Calculated properties

formula & system & functional & remark & infrared intensity (per cell, field normal to the surface) [km/mol] \\
\hline
α-cristobalite SiO$_{2}$(101) surface with 4.9 single silanol groups per nm² & band of the Mo-O stretch of O bonded to Mo and Si (mixed with the Si-O stretch of O bonded to Mo and Si; bend of OH bonded to Si; one mode per cell) at the reacting site after the step O-H* + MoCl5 → O-MoCl4* + HCl, 1.6 nm² cell & PBEsol & not checked against measurements; the product may have lower forms & 130 \\